crystal; space group; method; phonon free energy at 50 K [meV per atom]; phonon free energy at 100 K [meV per atom]; phonon free energy at 200 K [meV per atom]; phonon free energy at 298 K [meV per atom]; phonon free energy at 600 K [meV per atom]; phonon free energy at 1000 K [meV per atom]
Mg5SeS4; I4/mmm, no. 139; r2SCAN meta-GGA; 39; 38; 24; 1; -112; -320